DFT results

We ran PBE+D3(BJ) on W₃NbS₄Te₄ (Pm) and found that its density of states within about 0.4 eV of the Fermi level is 0.345 states/eV per atom.
We ran hybrid DFT (HSE06) on 8H-silicon carbide (+1.5% uniaxial strain along [11-20]) and found that its calculated smallest direct gap is 3.830 eV. In experiments on unstrained SiC (cubic, F-43m), the smallest direct gap is 6.0 eV (300 K).
We ran PET-OMAD-S (machine-learned potential) on Ti2SiGe (C2/m) and found that its volume is 14.8 Å³/atom.
When MgCdAl₄O₈ (F4̄3m) (+3% biaxial strain in the (001) plane) is calculated with SevenNet-0 (machine-learned potential), the energy relative to the unstrained cell is 9.555 meV/atom and the mean in-plane stress, positive in tension is 4.940 GPa.